Within ωB97X-D3(BJ), the gas-phase ligand exchange Ru(Me-amd)2(CO)2 + AlCl3 → Ru(Me-amd)Cl(CO)2 + Al(Me-amd)Cl2 (Me-amd: N,N'-dimethylacetamidinate) is found to have a reacting Ru-N bond length in reactant 1 of 2.09 Å, a Mayer bond order of the reacting Ru-N bond in the first reactant of 1.02, a q(Ru) (Hirshfeld, reactant 1) of 0.42 e, an Al–Cl bond length (reacting bond, second reactant) of 2.07 Å, a MBO(Al–Cl) for the reacting bond in the second reactant of 1.27 and an aluminum partial charge in reactant 2 (Hirshfeld scheme) of 0.54 e.